First-principles data

r²SCAN run on (2 0 -1)-oriented monoclinic Cu₂ZnSiTe₂Se₂ surface (space group C2, monoclinic) (remark: on (20−1), next to Cu) finished: barrier to splitting gaseous H2 in r2SCAN = 0.173 eV, barrier to splitting adsorbed H2 in r2SCAN = 0.42 eV, transition-state energy for splitting H2 in r2SCAN = 0.17 eV, energy of H2's fragments side by side in r2SCAN = 0.12 eV